DFT results

Ru5RhPt2 (P3m1), +2.25% uniaxial strain along [11-20], other dimensions held by r²SCAN -> ⟨dNN⟩ 2.643 angstrom, minimum distance from Rh to its nearest neighbors 2.689 angstrom, distance from rhodium to the furthest atom in its first coordination sphere 2.785 angstrom
C7H11NO5 (P-1), +2% uniaxial strain along [010], other dimensions held by r²SCAN+D3(BJ) -> ⟨dNN⟩ 1.093 angstrom, minimum distance from C to its nearest neighbors 1.079 angstrom, distance from carbon to the furthest atom in its first coordination sphere 1.401 angstrom
In3AlGa2P3Sb3 (P31m), on the lattice of In3AlGa2As3Sb3 by r²SCAN -> ⟨dNN⟩ 2.530 angstrom, mean distance d_avg of the 4 nearest atoms from the P site 2.579 angstrom
La3IrNi2Pb3 (P-62m), -2.25% biaxial strain in the (0001) plane, other dimensions held by r²SCAN -> ⟨dNN⟩ 2.893 angstrom, minimum distance from Ir to its nearest neighbors 2.859 angstrom, distance from iridium to the furthest atom in its first coordination sphere 3.061 angstrom
AuP3O8 (C2/m) by r²SCAN (remark: doubtful: two programs disagree under PBEsol) -> ⟨dNN⟩ 1.571 angstrom, length of lattice vector c 8.351 angstrom, mean distance d_avg of the 2 nearest atoms from the Au site 2.014 angstrom
LaBiCu₂O₄ (P-3m1, trigonal), in the unit cell of LaYCu₂O₄ by HSE -> ⟨dNN⟩ 1.940 angstrom, mean distance d_avg of the 6 nearest atoms from the Bi site 2.367 angstrom
CdCr₂VO₆ (R3, rhombohedral), under uniaxial strain of +2% in the [11-20] direction by r²SCAN (remark: doubtful: the cells may differ in a second way, such as a distortion that only some of them made, so their differences needn't come from the stated change) -> ⟨dNN⟩ 1.951 angstrom, minimum distance from O to its nearest neighbors 1.832 angstrom
AgAu3Ge (C2/c), on the lattice of AgAu3Sn by GGA-PBEsol -> ⟨dNN⟩ 2.879 angstrom, mean distance d_avg of the 12 nearest atoms from the Ge site 2.946 angstrom
Ge3Si2C (P3m1), +2% biaxial strain in the (10-10) plane, other dimensions held by r²SCAN -> ⟨dNN⟩ 2.208 angstrom, minimum distance from Ge to its nearest neighbors 2.045 angstrom, distance from germanium to the furthest atom in its first coordination sphere 2.517 angstrom
TeSe₃O (P1, triclinic), +3% equibiaxial strain in (001), other strain components zero by GGA-PBEsol -> ⟨dNN⟩ 2.226 angstrom, minimum distance from Se to its nearest neighbors 2.323 angstrom, distance from selenium to the furthest atom in its first coordination sphere 2.840 angstrom
Ru3Pt (Imm2), +3% shear strain between [100] and [010] by r²SCAN -> ⟨dNN⟩ 2.628 angstrom, minimum distance from Ru to its nearest neighbors 2.618 angstrom, distance from ruthenium to the furthest atom in its first coordination sphere 2.735 angstrom
ordered Al₀.₅Ga₀.₅ (Cmcm, orthorhombic), in the unit cell of AlSb by GGA-PBEsol -> ⟨dNN⟩ 2.809 angstrom, mean distance d_avg of the 5 nearest atoms from the Ga site 2.904 angstrom
Ca₃Fe₂O₄Cl₂ (I4/mmm, tetragonal), in the unit cell of Sr₃Fe₂O₄Cl₂ by r²SCAN -> ⟨dNN⟩ 2.324 angstrom, mean first-shell distance ⟨R⟩ for the Ca site 2.531 angstrom
TiCr2AlC2 (P63/mmc), +2.25% shear strain between [11-20] and [0001] by GGA-PBEsol -> ⟨dNN⟩ 2.083 angstrom, minimum distance from Ti to its nearest neighbors 2.116 angstrom, distance from titanium to the furthest atom in its first coordination sphere 2.137 angstrom
Mg₂Cd₃InCu₂ (C222, orthorhombic), in the unit cell of Mg₂Cd₃AgCu₂ by r²SCAN -> ⟨dNN⟩ 2.880 angstrom, mean distance d_avg of the 12 nearest atoms from the In site 2.911 angstrom
WCo2Ni (P4/mmm), +2.4% uniaxial strain along [001], other dimensions held by r²SCAN -> ⟨dNN⟩ 2.538 angstrom, minimum distance from Ni to its nearest neighbors 2.538 angstrom, distance from nickel to the furthest atom in its first coordination sphere 2.563 angstrom
Mo₅Ni₄ (I4/mmm, tetragonal), uniaxially strained by +2% along [110], zero transverse strain by r²SCAN -> ⟨dNN⟩ 2.587 angstrom, minimum distance from Ni to its nearest neighbors 2.577 angstrom, distance from nickel to the furthest atom in its first coordination sphere 2.800 angstrom
HgS (R3m, rhombohedral), in the unit cell of CdS by r²SCAN -> ⟨dNN⟩ 2.546 angstrom, mean distance d_avg of the 4 nearest atoms from the Hg site 2.548 angstrom
GeSe (P63/mmc), +2.4% biaxial strain in the (10-10) plane, other dimensions held by r²SCAN -> ⟨dNN⟩ 2.858 angstrom, minimum distance from Se to its nearest neighbors 2.858 angstrom, distance from selenium to the furthest atom in its first coordination sphere 2.896 angstrom
Lu₂Zr₂S₇ (Fd-3m, cubic), in the unit cell of La₂Zr₂S₇ by r²SCAN -> ⟨dNN⟩ 2.648 angstrom, mean distance d_avg of the 8 nearest atoms from the Lu site 3.020 angstrom
51R-SiC, uniaxially strained by +3.6% along [0001], zero transverse strain by r²SCAN -> ⟨dNN⟩ 1.896 angstrom, minimum distance from Si to its nearest neighbors 1.895 angstrom, distance from silicon to the furthest atom in its first coordination sphere 1.951 angstrom
AgS (C2/c, monoclinic) by r²SCAN (remark: doubtful: two programs disagree under PBEsol) -> ⟨dNN⟩ 2.440 angstrom, mean first-shell distance ⟨R⟩ for the Ag site 2.474 angstrom
Co2Ni3 (I4/mmm), on the lattice of Rh2Ni3 by GGA-PBEsol -> ⟨dNN⟩ 2.501 angstrom, mean distance d_avg of the 12 nearest atoms from the Co site 2.544 angstrom
Sn2ZrS3Te3 (P3m1), +1.6% uniaxial strain along [11-20], other dimensions held by r²SCAN+rVV10 -> ⟨dNN⟩ 2.736 angstrom, minimum distance from Sn to its nearest neighbors 2.623 angstrom, distance from tin to the furthest atom in its first coordination sphere 2.908 angstrom